Calculated properties

Calculations on the hydrogen interstitial (H(i)) in cubic Zr-Ta-Co compound ZrTaCo4 (space group F-43m) with r²SCAN yield a H binding energy (one added atom) of -0.14 eV and a ΔV_rel(H_i) of 3.5 Å³.